Ca2Ge (space group Fm-3m) (ε_biax = +1.5% in the (001) plane) was studied in DFT (PBE) (remark: without LO-TO splitting), where its highest optical phonon frequency at Γ equals 187 cm^-1. Within r2SCAN meta-GGA, 1H-CaAlSi (under biaxial strain of +1.5% in the (0001) plane, other dimensions fixed) (remark: without LO-TO splitting) is found to have a highest optical phonon frequency at Γ of 427 cm^-1. Within PET-OMat-S (machine-learned potential), PtRh4Al5 (space group P4/m) (remark: without LO-TO splitting) is found to have a highest optical phonon frequency at Γ of 345 cm^-1. Within MEAM (force field), Pt3Cu (space group Pmmm) (at a pressure of 5 GPa) (remark: without LO-TO splitting) is found to have a highest optical phonon frequency at Γ of 197 cm^-1. PtNiCu (space group P3m1) was studied in EAM (force field) (remark: without LO-TO splitting), where its highest optical phonon frequency at Γ equals 265 cm^-1. Sn2Ge5C (space group R3m) was studied in PET-OMat-S (machine-learned potential) (remark: without LO-TO splitting), where its highest optical phonon frequency at Γ equals 562 cm^-1. ScInBN3 (space group P-3m1) was studied in PET-OMAD-S (machine-learned potential) (remark: without LO-TO splitting), where its highest optical phonon frequency at Γ equals 722 cm^-1. Within MEAM (force field), rock-salt TiN (space group Fm-3m) (+1.5% uniaxial strain along [111]) (remark: without LO-TO splitting) is found to have a highest optical phonon frequency at Γ of 472 cm^-1.